Simulation summary

We ran harmonic transition-state theory on optB88-vdW//rev-vdW-DF2 on the reaction Ti(N(CH3)2)3(Cp)* → Ti(N(CH3)2)2(Cp)* + N(CH3)2* on Si-terminated TiSi(210) (axes b < c < a) (remark: the same calculation in rev-vdW-DF2 missed its lab check on barriers) and found that its log10 of the rate constant of the forward reaction in s⁻¹ at 200 °C is 4.8, its log10 of the rate constant of the forward reaction in s⁻¹ at 300 °C is 6.0, its log10 of the rate constant of the forward reaction in s⁻¹ at 400 °C is 6.9, its log10 of the reverse rate coefficient in s⁻¹ per surface site at 300 °C, for unit coverages of the reacting species is -2.7 and its log10 of the reaction probability per gas-surface collision at 300 °C is -2.1.
When Pt(111): SiHOC(CH3)(CHC(CH3)(O))* -> SiOC(CH3)(CHC(CH3)(O))* + H* is calculated with harmonic transition-state theory on rev-vdW-DF2 (remark: this method missed its lab check on barriers), the log10 of the rate constant of the forward reaction in s⁻¹ at 200 °C is 9.2, the log10 of the rate constant of the forward reaction in s⁻¹ at 300 °C is 9.9, the log10 of the rate constant of the forward reaction in s⁻¹ at 400 °C is 10.4 and the log10 of the reverse rate coefficient in s⁻¹ per surface site at 300 °C, for unit coverages of the reacting species is 9.2.
We ran harmonic transition-state theory on optB88-vdW//rev-vdW-DF2 on the reaction CH3OH* → CH2OH* + H* on Ru(0001) precovered with 1.3 hfac per nm² (1.59 nm² cell, hfac: hexafluoroacetylacetonate) (remark: the same calculation in rev-vdW-DF2 missed its lab check on clean surfaces' barriers) and found that its log10 of the rate constant of the forward reaction in s⁻¹ at 200 °C is 4.2, its log10 of the rate constant of the forward reaction in s⁻¹ at 300 °C is 5.6, its log10 of the rate constant of the forward reaction in s⁻¹ at 400 °C is 6.5 and its log10 of the reverse rate coefficient in s⁻¹ per surface site at 300 °C, for unit coverages of the reacting species is 4.9.
We ran harmonic transition-state theory on r²SCAN+rVV10//rev-vdW-DF2 on the reaction Ni(CH3N(CH3)CH2C(CH3)O)(dmap)* → Ni(dmap)* + CH3N(CH3)CH2C(CH3)O* on Al-terminated Ni2Al3(10-11) (dmap: 1-dimethylamino-2-propoxide) (remark: the same calculation in rev-vdW-DF2 missed its lab check on barriers; a bond is so stretched that an adsorbate may be little more than its pieces) and found that its log10 of the rate constant of the forward reaction in s⁻¹ at 200 °C is 4.4, its log10 of the rate constant of the forward reaction in s⁻¹ at 300 °C is 6.1 and its log10 of the rate constant of the forward reaction in s⁻¹ at 400 °C is 7.3.
We ran harmonic transition-state theory on rev-vdW-DF2 on the reaction Si2Cl6* → SiCl2SiCl3* + Cl* on Si-terminated CoSi2(111) precovered with 2.7 Me-amd per nm² (1.49 nm² cell, Me-amd: N,N'-dimethylacetamidinate) (remark: this method missed its lab check on clean surfaces' barriers; the layer has a lower arrangement that the search missed; the barrier may be too low, as DFT didn't follow the whole path; may be too fast, as any rise to the separated fragments isn't counted) and found that its log10 of the rate constant of the forward reaction in s⁻¹ at 200 °C is 10.8, its log10 of the rate constant of the forward reaction in s⁻¹ at 300 °C is 11.2, its log10 of the rate constant of the forward reaction in s⁻¹ at 400 °C is 11.5 and its log10 of the reactive sticking coefficient at 300 °C, neglecting site blocking by the layer is -0.9.
When bond scission in SiCl2OCH3* to give CH3O* and SiCl2* on ZrSi2(021) with Si termination (axis convention c < a < b) is calculated with harmonic transition-state theory on rev-vdW-DF2 (remark: this method missed its lab check on barriers), the log10 of the rate constant of the forward reaction in s⁻¹ at 200 °C is 2.9, the log10 of the rate constant of the forward reaction in s⁻¹ at 300 °C is 4.5, the log10 of the rate constant of the forward reaction in s⁻¹ at 400 °C is 5.7 and the log10 of the reverse rate coefficient in s⁻¹ per surface site at 300 °C, for unit coverages of the reacting species is 2.2.
We ran harmonic transition-state theory on r²SCAN+rVV10//rev-vdW-DF2 on the reaction Al(C2H5)3* + RuCl4* → Al(C2H5)3Cl* + RuCl3* on Al/Ru-terminated RuAl(110) (remark: the same calculation in rev-vdW-DF2 missed its lab check on barriers; close to its periodic image, so may depend on the cell's size; the path's real top is probably higher; only an estimate, as no saddle converged; the slab's lower magnetic state isn't used; further bonds break past the saddle) and found that its base-10 logarithm of the per-site forward rate constant in s⁻¹ at 200 °C and unit coverages is -7.9, its base-10 logarithm of the per-site forward rate constant in s⁻¹ at 300 °C and unit coverages is -4.2 and its base-10 logarithm of the per-site forward rate constant in s⁻¹ at 400 °C and unit coverages is -1.7.
When Al(C2H5)3* + CuCl* → Al(C2H5)3Cl* + Cu* on Al/Cu-terminated η2-CuAl(001) (b < c < a setting) is calculated with harmonic transition-state theory on RPBE//rev-vdW-DF2 (remark: only an estimate, as no saddle converged), the base-10 logarithm of the per-site forward rate constant in s⁻¹ at 200 °C and unit coverages is 2.4, the base-10 logarithm of the per-site forward rate constant in s⁻¹ at 300 °C and unit coverages is 4.1, the base-10 logarithm of the per-site forward rate constant in s⁻¹ at 400 °C and unit coverages is 5.3 and the log10 of the reverse rate coefficient in s⁻¹ per surface site at 300 °C, for unit coverages of the reacting species is 6.5.
When the reaction ZrCp2Cl2* + AlCl3* → ZrCp2Cl* + AlCl4* on Al-terminated D023-ZrAl3(110) is calculated with harmonic transition-state theory on optB88-vdW//rev-vdW-DF2 (remark: the same calculation in rev-vdW-DF2 missed its lab check on barriers; a lower minimum lies just before the saddle; only an estimate, as no saddle converged; further bonds break past the saddle), the base-10 logarithm of the per-site forward rate constant in s⁻¹ at 200 °C and unit coverages is 7.6, the base-10 logarithm of the per-site forward rate constant in s⁻¹ at 300 °C and unit coverages is 8.4 and the base-10 logarithm of the per-site forward rate constant in s⁻¹ at 400 °C and unit coverages is 9.0.
When the reaction Si(CH3)2(OC(CH3)(CHC(CH3)(O)))* → acac* + Si(CH3)2* on Cu(111) (acac: acetylacetonate) is calculated with harmonic transition-state theory on RPBE//rev-vdW-DF2 (remark: no saddle was found on the path), the log10 of the rate constant of the forward reaction in s⁻¹ at 200 °C is 4.7, the log10 of the rate constant of the forward reaction in s⁻¹ at 300 °C is 6.5, the log10 of the rate constant of the forward reaction in s⁻¹ at 400 °C is 7.8 and the log10 of the reverse rate coefficient in s⁻¹ per surface site at 300 °C, for unit coverages of the reacting species is 10.1.
We ran harmonic transition-state theory on rev-vdW-DF2 on CHC(CF3)(O)O(ads) → CF3C(O)O(ads) + CH(ads) on Ir(100) (remark: this method missed its lab check on barriers) and found that its log10 of the rate constant of the forward reaction in s⁻¹ at 200 °C is 7.8, its log10 of the rate constant of the forward reaction in s⁻¹ at 300 °C is 8.9, its log10 of the rate constant of the forward reaction in s⁻¹ at 400 °C is 9.6 and its log10 of the reverse rate coefficient in s⁻¹ per surface site at 300 °C, for unit coverages of the reacting species is -2.9.
We ran harmonic transition-state theory on RPBE//rev-vdW-DF2 on HCHO(ads) → HCO(ads) + H(ads) on Si-terminated Mo5Si3(110) and found that its log10 of the rate constant of the forward reaction in s⁻¹ at 200 °C is 6.8, its log10 of the rate constant of the forward reaction in s⁻¹ at 300 °C is 8.0, its log10 of the rate constant of the forward reaction in s⁻¹ at 400 °C is 8.8, its log10 of the reverse rate coefficient in s⁻¹ per surface site at 300 °C, for unit coverages of the reacting species is 8.5 and its log10 of the reaction probability per gas-surface collision at 300 °C is -1.3.